In vacancy near the Al$_{2}$O$_{3}$/As-terminated In$_{0.5}$Ga$_{0.5}$As(001) interface, 2.3 Å into In$_{0.5}$Ga$_{0.5}$As from interface 2, lower As-terminated (001) In$_{0.5}$Ga$_{0.5}$As against Al$_{2}$O$_{3}$, site bonded to 4 As; TASK (remark: one site in one model; the defect moves or rebonds away from this site; includes a wider rearrangement of the stack; the same calculation in HSE06 missed its lab check); (+1/-2) charge transition level above the VBM of In$_{0.5}$Ga$_{0.5}$As 0.59 eV